First-principles data

transition-state theory on rev-vdW-DF2//r2SCAN+rVV10 run on bare Co(0001) surface, tetrakis(dimethylamido)hafnium adsorbed on a full inhibitor layer of aniline (bound by aniline → C6H6N* + ½ H2; 2.0 per nm²), less one molecule per cell,, 1.47 nm² supercell (remark: not checked against measurements; it binds more strongly between the inhibitors; rates may be too high at low temperature; with estimated vibrations) finished: Arrhenius activation energy for molecular desorption (250 °C) = 0.94 eV, log10 of the rate constant for non-dissociative desorption in s⁻¹ at 150 °C = 7.9, log10 of the rate constant for non-dissociative desorption in s⁻¹ at 250 °C = 10.1, log10 of the rate constant for non-dissociative desorption in s⁻¹ at 350 °C = 11.5
binary-encounter-Bethe (BEB) theory on Hartree-Fock orbitals with an ωB97M-V threshold run on gaseous Zr(NH2)(NMe2), name: amido(dimethylamido)zirconium (remark: not checked against measurements; its ionization threshold is unsure; Hartree-Fock's electronic state may differ from DFT's; a ground state's spin is unsure; spin-contaminated) finished: total electron-impact ionization cross section Q_ion(50 eV) = 15.4 Å², total electron-impact ionization cross section Q_ion(70 eV) = 15.9 Å², total electron-impact ionization cross section Q_ion(100 eV) = 15.3 Å², total electron-impact ionization cross section Q_ion(200 eV) = 12.0 Å², total electron-impact ionization cross section Q_ion(500 eV) = 6.99 Å², total electron-impact ionization cross section Q_ion(1000 eV) = 4.23 Å²
LAK on r2SCAN geometries run on amorphous InGaZnO4 of low density (4.75 g/cm³), O atom (bonded to 1 In and 2 Ga at 1.82 to 2.27 Å), defect-free, quenched sample 5 (remark: such values missed their lab check; a learned potential made the glass) finished: ¹⁷O quadrupolar coupling constant C_Q = 4.23 MHz
transition-state theory on HSE06-D3(BJ)//r2SCAN+rVV10 run on otherwise H-covered Si(001)-2×1 with rebonded SB steps, reaction SiH4(g) → SiH3* + H* (dissociative adsorption) at two neighbouring rebonded atoms at a step's foot (bare Si and bare Si), 4.73 nm² cell (remark: r2SCAN+rVV10 missed its lab check on barriers) finished: common logarithm of the rate constant in s⁻¹ for the adsorbed reactant to cross the barrier at 400 °C = 11.4, common logarithm of the rate constant in s⁻¹ for the adsorbed reactant to cross the barrier at 600 °C = 11.5, common logarithm of the rate constant in s⁻¹ for the adsorbed reactant to cross the barrier at 800 °C = 11.5
HISS run on O vacancy occupied by a single H atom in amorphous In-Ga-Zn-O (In:Ga:Zn = 3:1:2), E_F = CBM, chemical-potential references ½O2, ½H2 (remark: a learned potential made the glass; not checked against measurements; some of its traps are shallow in r2SCAN, and may ionise in a larger cell) finished: formation energy standard deviation among defect sites, charge -1 = 0.61 eV
a collision-limit estimate on ωB97M-V//PBE0-D3(BJ) run on the gas-phase reaction La(NH2)3 → La(NH2)2 + NH2 (remark: not checked against measurements) finished: log10(k∞,max/s⁻¹) at 200 °C = -25.5, log10(k∞,max/s⁻¹) at 300 °C = -17.8, log10(k∞,max/s⁻¹) at 400 °C = -12.5
PBEsol on HSE06 geometries run on monoclinic hafnium oxide [P2_1/c, #14], vacancy-F pair (Va_O–F_O), charge 0, spin 1/2, on the O site with 4 Hf at a mean 2.20 Å and the O site with 3 Hf at a mean 2.08 Å, about C1 symmetry, nucleus: Hf with 7 O at 2.04 to 2.26 Å, 5.75 Å from the atom with the most spin finished: integrated spin magnetization in the atom's Voronoi volume = 0.013 electrons
RPBE run on Cl at the Σ13 (431)[-111] STGB in fcc Cu, one impurity atom per 0.98 nm² (remark: only its sign in r2SCAN was checked against measurements) finished: change in ideal work of separation per segregant atom, Rice-Wang thermodynamic model, segregant remaining at its as-fractured site (negative if embrittling) = -2.71 eV
PBEsol on HSE06 geometries run on wurtzite gallium nitride [P6_3mc, #186], vacancy-Al pair (Va_Ga–Al_Ga), charge -2, spin 1/2, about C1 symmetry, nucleus: Ga with 4 N at 1.92 to 1.96 Å, 1.92 Å from the atom with the most spin (remark: the isotropic part lacks core polarization) finished: ⁶⁹Ga isotropic hyperfine coupling = -77.0 MHz, ⁶⁹Ga anisotropic hyperfine parameter b (A∥ = a + 2b) = 1.13 MHz
HSE06 ΔSCF on r2SCAN+rVV10 geometries run on low-cristobalite SiO2 (101) facet terminated by single silanols at 4.9/nm², Si atom (in Cl3H2HfO3Si; bonded to 3 O, and to O of the surface) of the adsorbed product of the step Si-O-H* + HfCl4 → Si-O-HfCl3* + HCl (earlier: SiCl4 binds at O-H and loses Cl as HCl, then H2O replaces the grafted group's Cl with OH, releasing HCl (three times)), at a coverage of 0.61/nm² (remark: not checked against measurements; the product may have lower forms) finished: silicon 2p3/2 core-electron binding energy shift (ΔCEBE) from Si bonded to 4 Cl in gaseous SiCl4 = -1.97 eV
RPBE//rev-vdW-DF2 run on Mo(110) with adsorbed CH2CHCHCH2 (remark: the same calculation in rev-vdW-DF2 missed its lab check) finished: ΔE_ads (negative for stable adsorption) = -1.49 eV, E_f (vs. CH4(g), H2(g)) = 3.58 eV
CCSD(T)//ωB97X-D3(BJ) run on unimolecular decomposition of SiH3(NC4H8)(g) to SiH2(NC4H8)(g) and H(g), ligand: pyrrolidino (remark: not checked against measurements) finished: energy required to break the bond at T = 0 K = 3.79 eV
PBEsol ΔSCF on r2SCAN+rVV10 geometries run on β-Si3N4(0001) with 6.0 F and 6.0 NH per nm², surface N atom (bonded to H and 2 Si; 1.3 Å below the surface's top heavy atom; one of 9 alike) (remark: its lab check passed, but had no case like this) finished: N 1s CEBE (vs. vacuum, calibrated to one measured line) = 403.31 eV, N 1s BE shift from the substrate signal = 0.51 eV
transition-state theory on r2SCAN+rVV10 run on bare Ru(0001), tetrakis(dimethylamido)hafnium adsorbed on a full inhibitor layer of HCOOH (bound by HCOOH → CHO2* + ½ H2; 7.6 per nm²), 1.57 nm² cell, gas at 10 Pa (remark: not checked against measurements; with estimated vibrations) finished: log10(θ) at adsorption-desorption equilibrium for the intact molecule, 250 °C, reactions ignored = -6.6
rev-vdW-DF2 run on SiHOH adsorbed on the (110) facet of Mo5Si3 with Si as the terminating layer finished: nearest surface Mo distance from adsorbate Si = 2.54 Å, intra-adsorbate O–H bond length = 0.97 Å, intra-adsorbate O–Si bond length = 1.67 Å, intra-adsorbate Si–H bond length = 1.50 Å
LAK on r2SCAN geometries run on amorphous In-Zn oxide (In:Zn = 1:3), O atom (bonded to 1 In and 3 Zn; 3.01 Å from the defect) at an O vacancy holding two H (charge +2; as one H on metal and a hydroxyl; the missing O was bonded to 2 In and 2 Zn; nearest metals Zn at 1.8 Å, Zn at 2.3 Å, In at 2.5 Å, In at 2.6 Å and Zn at 2.8 Å) (remark: such values missed their lab check; a learned potential made the glass; the sign means little, as η is near 1) finished: ¹⁷O quadrupolar coupling constant C_Q = -1.98 MHz
rev-vdW-DF2 run on overlayer of N(CH3)2 on the Si-terminated hexagonal MoSi2(10-11) surface, surface cell area 1.07 nm² (remark: the surface itself rearranges; at best metastable in rev-vdW-DF2; may be far too high, as forms that rebuild the surface were set aside) finished: work function at a coverage of 7.5 per nm² = 3.01 eV, adsorbate Bader charge, averaged over the adlayer, at 7.5 adsorbates/nm² = -0.78 e
PW6B95-D3(BJ)//ωB97X-D3(BJ) run on reactant-side complex in the gas-phase protolytic ligand exchange NbCl5 + HN(CH3)2 → Nb(N(CH3)2)Cl4 + HCl, multiplicity: singlet (remark: not checked against measurements) finished: enthalpy at 298 K with respect to the infinitely separated reactants = -118.1 kJ mol⁻¹
transition-state theory on r2SCAN+rVV10 run on Si0.5Ge0.5(100)-(2×1), with one H on each dimer atom, reaction aniline → NHPh* + H* (by N-H scission, opening one of the surface's Si-Ge bonds), 1.22 nm² cell, gas at 10 Pa (remark: this method missed its lab check on sticking probabilities; one random arrangement of the alloy) finished: Arrhenius activation energy for reaction from the adsorbed state (250 °C) = 0.91 eV, log10 of the prefactor of the reaction from the adsorbed state in s⁻¹ at 250 °C = 11.2, base-10 logarithm of the unimolecular rate constant from the adsorbed state in s⁻¹ at 250 °C = 2.5, log10 of the rate constant of the reverse reaction in s⁻¹ at 250 °C = 1.9, lg(r_f / s⁻¹) per site, reverse reaction excluded, T = 250 °C = -6.5
r²SCAN run on amorphous Ga-Zn mixed oxide with a molar Ga-to-Zn ratio of 5:1, Ga atom (bonded to 5 O; 3.88 Å from the defect) at an O vacancy holding one H (charge -1; as H on metal; the missing O was bonded to 2 Ga and 1 Zn; nearest metals Ga at 1.2 Å, Ga at 1.8 Å, Zn at 2.5 Å, Ga at 3.3 Å and Ga at 3.3 Å) (remark: not checked against measurements; a learned potential made the glass; metals trap two of the electrons, and in HSE06 such forms are almost never as stable as charge +1; without the cell's charged background, about 0.2 eV higher per unit of positive charge; with the core hole its sign may differ) finished: initial-state Ga 1s binding energy relative to the average for gallium in the defect-free film = -0.25 eV, initial-state chemical shift of the Ga 1s XPS binding energy from the same atom's defect-free value = -0.20 eV
HSE run on Ge vacancy near the interface of SiO2 on relaxed Si0.75Ge0.25(001), 7.9 Å from interface 1 on the Si0.75Ge0.25 side, at a site with 1 Ge and 3 Si nearest neighbours (remark: one site in one model; one charge is only metastable; not converged with the cell's size; this method missed its lab check) finished: Fermi level position above the Si0.75Ge0.25 VBM where the stable charge state changes between -2 and -3 = 1.39 eV, E_C − E_t (-2/-3, Si0.75Ge0.25) = -0.38 eV, defect level (-2/-3) above E_V of a-SiO2 = 5.55 eV, separation between the amorphous SiO2 conduction-band edge and the -2/-3 trap level, E_C − E_t = 1.92 eV
RPBE//r2SCAN+rVV10 run on Pt(111) with a terrace F density of 0.9 per nm², etch step *Pt + *F → PtF(g) (the Pt is an adatom, and takes F from the terrace), 1.07 nm² surface cell (remark: not checked against measurements; another form of the site takes a further ligand with no barrier; its electronic state is in doubt; the open-shell product is less sure; the saddle may be that of another motion) finished: overall energy barrier, desorption included (largest energy rise from any state to any later state) = 3.81 eV
harmonic transition-state theory on RPBE//rev-vdW-DF2 run on the reaction SiCl3CH2CHCH2* → SiCl2CH2CHCH2* + Cl* on Ni-terminated δ-Ni2Si(100) (axes b < a < c) finished: log10 of the rate constant of the forward reaction in s⁻¹ at 200 °C = 6.6, log10 of the rate constant of the forward reaction in s⁻¹ at 300 °C = 7.6, log10 of the rate constant of the forward reaction in s⁻¹ at 400 °C = 8.3, log10 of the reverse rate coefficient in s⁻¹ per surface site at 300 °C, for unit coverages of the reacting species = -0.4, log10 of the reaction probability per gas-surface collision at 300 °C = -8.3
ωB97M-V//ωB97X-D3(BJ) run on gas-phase dissociative ionization e⁻ + Si(OMe)2(OEt) → Si(OMe)(OEt)⁺ + OCH3 + 2 e⁻ (remark: not checked against measurements) finished: thermochemical onset at 0 K = 11.09 eV
ωB97M-V/SMD//B3LYP-D4 with 12 explicit outer waters and a learned potential's vibrations run on aqueous conversion of [Ga(N2H5)(OH)(H2O)4]³⁺ (octahedral, singlet, ligand bound by 1 amine N, protonated at amine N) to [Ga(N2H4)(H2O)5]³⁺ (octahedral, singlet, ligand bound by 1 amine N), balanced by liquid water; ligand, in any protonation state: hydrazine (remark: not checked against measurements; unsure by about 10 kJ/mol) finished: standard free energy change ΔG° at 25 °C = 10.0 kJ mol⁻¹
RPBE-D3//r2SCAN+rVV10 run on Co(CO)3(NO) adsorbed on hydroxylated anatase TiO2(001), with 4.7 terminal OH per nm², coverage 0.78 per nm², intact (remark: not checked against measurements; the real surface's reconstruction is left out) finished: binding energy to the surface (negative if bound) = -0.55 eV
HSE run on interstitial O near the a-Al2O3/a-InGaZnO4 interface, 3.9 Å into the amorphous InGaZnO4 from interface 1, bonded to 1 Ga + 2 O at charge +2, bonded to 1 Ga + 2 In at charge -2, Fermi level at the VBM of amorphous InGaZnO4, against O2 molecules (remark: one site in one model; not checked against measurements) finished: E^f (q = 0) = 0.96 eV, E^f (q = -1) = 2.74 eV, E^f (q = -2) = 4.46 eV
TASK run on C replacing one Si atom near the interface of the SiO2/Si(001) stack after H addition, 3.8 Å from interface 1 on the Si side (remark: one site in one model; shallow levels aren't counted) finished: energetically favored charge state with E_F at the VBM of silicon = 0.00 e, stable charge state at the Si CBM = -1 e
HSE run on bixbyite In2O3 [Ia-3], vacancy of O, charge +1, spin 1/2, about C1 symmetry, nucleus: In with 5 O at 2.11 to 2.16 Å, 4.06 Å from the atom with the most spin (remark: probably depends on the cell's size) finished: e²Qq/h of ¹¹⁵In = 225 MHz, η_EFG = 0.28, integrated spin magnetization in the atom's Voronoi volume = 0.094 electrons, net s-electron spin within the atom's projector augmented-wave sphere = 0.024 electrons, integrated p spin density inside the atomic PAW sphere = 0.010 electrons, integrated d spin density inside the atomic PAW sphere = 0.004 electrons
r²SCAN run on crystalline InGaZnO4 (R3m) containing 7.7×10²⁰ cm⁻³ of substitutional Zr on 6.25% of the Ga positions, ordered uncharged dopants in a crystal with separate gallium and zinc layers, r2SCAN-optimized lattice of the undoped material, spin-orbit effects ignored (remark: not checked against measurements) finished: mean position above E_v of the Zr d level in the conduction band = 4.86 eV, E_min − E_VBM for the Zr d level in the conduction band = 4.57 eV, energy above the valence band edge of the top of the Zr d level in the conduction band = 5.09 eV, occupancy of the Zr d level in the conduction band = 0.0 %, Zr-projected weight of the Zr d resonance in the conduction band = 57 %
r²SCAN run on Mo3Al [Pm-3n], free-standing 0.6 nm diameter [111] nanowire, 16 atoms per repeat, as Al4Mo12 (remark: this method missed its lab check on elements' work functions; magnetic here, unlike the bulk, perhaps spuriously) finished: electron work function = 3.85 eV
r2SCAN+rVV10//rev-vdW-DF2 run on the reaction CH3CH2CH2C* → CH3CH2CHC* + H* on Al/Ni-terminated NiAl(110) (remark: the same calculation in rev-vdW-DF2 missed its lab check) finished: E_TS − E_IS, with the adsorbed reactant as initial state = 0.66 eV